Calculated properties

## Al4CuMo in I4/mmm
PET-MAD-S 1.6 (machine-learned potential) results
ΔEf: -0.14 eV atom⁻¹

## SSeTi in R-3m
r2SCAN results
calculated band-gap energy: 0.00 eV

## HfPtRh in Imm2, constrained to the TaRhPt lattice
HSE06 results
remark: doubtful: it relaxed to a cell whose proportions differ from the given one's by over 8%
electronic density of states near the Fermi level (within about 0.2 eV): 0.566 states/eV per atom
mean magnitude of the group velocity on the Fermi surface: 4.364 10⁵ m/s

## ordered CuGaS0.5Te1.5 in C2, shear strain of +5.4% between the [100] and [010] directions
r2SCANh results
calculated smallest valence-to-conduction band gap at the same k-point: 1.320 eV
strain energy: 9.723 meV atom⁻¹
shear stress τ: 2.320 GPa

## MnFeInGa in Pmmm, -2% biaxial strain in the (010) plane
r2SCAN results
total magnetic moment per atom: 1.49 μB/atom

## AlBGaInP4 in Pm, uniaxial strain ∥ [001]: -3.6%
TASK results
calculated band-gap energy: 1.14 eV

## AuLaO2 in R-3m, (0001) in-plane biaxial strain of +1.5%, no out-of-plane cell relaxation
HSE06 results
average nearest-neighbor distance ⟨dNN⟩: 2.123 angstrom
minimum first-shell distance around Au: 2.009 angstrom
distance from gold to the furthest atom in its first coordination sphere: 2.009 angstrom

## Ti2BTe in R-3m
PBEsol results
ΔEf: -0.60 eV atom⁻¹

## epsilon1-copper germanide in Pmmn, uniaxial strain ∥ [001]: -0.5%
vdW-DF3-opt1 results
V/N: 12.3 Å3/atom

## Au2Ag2In in C2/m
PBEsol results
remark: without LO-TO splitting
highest phonon wavenumber at q = 0 (without LO–TO splitting): 145 1/cm

## SeV2 in P4/nmm
HSE06+D3(BJ) results
V/N: 14.1 Å3/atom

## Fe2GeSiY in I4mm
PET-OMat-S (machine-learned potential) results
V/N: 15.5 Å3/atom